First-principles data

Compound; Space group; Case; Theory; Remark; Smallest-magnitude principal value of the ¹⁷⁷Hf hyperfine tensor [MHz]; ¹⁷⁷Hf A-tensor eigenvalue of intermediate magnitude [MHz]; ¹⁷⁷Hf A-tensor eigenvalue of largest magnitude [MHz]
m-HfO2; -; Y–Cu complex (Y_Hf–Cu_i), charge -1, spin 1/2, about C1 symmetry, nucleus: Hf with 7 O at 2.08 to 2.27 Å and 1 Cu at 2.70 Å, 2.7 Å from the atom with the most spin; HSE06 hybrid DFT; "hardly checked against measurements for such a metal; this charge is never the stable one; the orbital term is left out, and may be large; the isotropic part lacks core polarization"; -4.11; -6.67; 7.38
HfZrO4; Pc; Al–N complex (Al_Hf–N_O), polar orthorhombic phase, Hf and Zr in alternate (001) planes, charge -1, spin 1/2, on the O site with 2 Hf and 1 Zr at a mean 2.11 Å, about C1 symmetry, nucleus: Hf with 6 O at 2.02 to 2.32 Å and 1 N at 2.23 Å, 2.23 Å from the atom with the most spin; HSE06 hybrid DFT; "this charge is never the stable one; the isotropic part lacks core polarization"; -19.1; -20.2; -21.8